Na2(H2SeO3)(SeO4)·H2O (Cmc21)
functional: DFT (r2SCAN)
remark: signs depend on the cell's orientation
second-order non-linear optical coefficient d31: -0.95 pm/V
second-order non-linear optical coefficient d32: -0.90 pm/V
second-order non-linear optical coefficient d33: 0.64 pm/V

magnesium metastannate (R3c)
functional: DFT (r2SCAN)
remark: signs depend on the cell's orientation
second-order non-linear optical coefficient d33: -3.71 pm/V
second-order non-linear optical coefficient d22: 1.57 pm/V
second-order non-linear optical coefficient d31: -0.26 pm/V